Calculated properties

When a neutral La-on-Sc antisite (site 2 of 2) in LaYSc6 in P-6m2 (24-atom cell) is calculated with HSE06, the density of states within about 0.4 eV of the Fermi energy is 1.232 states/eV per atom.
We ran LDA on TiCo$_{2}$NiSi$_{5}$ in P3m1, #156 and found that its density of states within about 0.4 eV of the Fermi energy is 0.417 states/eV per atom.
We ran HSE06 on an antimony dopant on a germanium site in Cu$_{2}$GeSSe$_{2}$ in Cm, #8 (1 of 5 replaced) and found that its density of states within about 0.4 eV of the Fermi energy is 0.227 states/eV per atom.
We ran r2SCAN on a neutral lanthanum antisite on the magnesium site in MgLa$_{2}$Cu$_{3}$Zn$_{4}$ in P-4m2, #115 (40-atom supercell) and found that its density of states within about 0.4 eV of the Fermi energy is 0.663 states/eV per atom.
We ran HSE06 on a lutetium dopant on an yttrium site (next to 2 Sb, 1 Sn and 3 Te) in Y$_{8}$SnSb$_{3}$Te$_{4}$ in R-3m, #166 (12.5% Lu doping) and found that its density of states within about 0.4 eV of the Fermi energy is 0.302 states/eV per atom.
We ran r2SCAN on Al substituting for Sn in La6Sn2NO in Fm-3m (1 in 8) and found that its density of states within about 0.4 eV of the Fermi energy is 0.705 states/eV per atom.
When a neutral scandium-site vacancy in ScTiNi$_{4}$Ga$_{2}$ in P-6m2, #187 (32-atom supercell) is calculated with WC, the density of states within about 0.4 eV of the Fermi energy is 0.723 states/eV per atom.
When a tin dopant on a gallium site (9-fold site) in Gd$_{4}$PdGa$_{12}$ in Im-3m, #229 (1 of 24 replaced) is calculated with BEEF-vdW, the density of states within about 0.4 eV of the Fermi energy is 0.449 states/eV per atom and the largest local spin magnetic moment μ$_{spin}$ is 6.743 μB.